First-principles data

Calculations on C17Fe5NiO16 in P-1 with HSE06+D3 yield a computed min. direct gap of 2.541 eV.